Calculated properties

r²SCAN predicts that the (01-15) surface of rhombohedral Al4C3 (space group R-3m) (ending in Al over Al and C) has a surface energy of 2.21 J/m2.
r2SCAN+rVV10 predicts that Br4KNbO (space group C2, monoclinic) has an energy above hull of 0.0 meV/atom, a cohesive energy of 4.06 eV/atom and a density of 4.10 g/cm³.
r2SCAN+rVV10 with HSE06 band edges gives interstitial Se in MgAl2Se4 (space group R-3m) (remark: further charges may be stable) a zero phonon line (electron capture at charge -1) of 0.54 eV, a relaxation energy (electron capture at charge -1) of 0.91 eV, a mean phonon energy (electron capture at charge -1) of 26 meV and a classical barrier to nonradiative capture (electron capture at charge -1) of 0.04 eV.
HSE predicts that a Li-for-Mg substitution (Li(Mg)) in ordered Mg0.5Hg0.25Zn0.25Se (space group I-42m, tetragonal) has a transition level above valence band (+1/-1) of 0.46 eV and a transition level below conduction band (+1/-1) of 1.67 eV.